First-principles data

bare Co(0001), surface Co atom (bonded to H and 9 Co, and to Si of the adsorbate; 0.1 Å above the adsorbate-free surface's top heavy atom; one of 4 alike) beside reacted Si2H6 (split into H4Si2 (on Co) and 2 × H (on Co)), coverage 1.19 per nm² | r²SCAN+rVV10 (remark: other products may be lower) | bond distance R(Co–H) 1.66 Å | min. Co-Co bond distance 2.40 Å | longest Co-Co bond distance 2.59 Å | r(Co_surf–Si_ads) 2.29 Å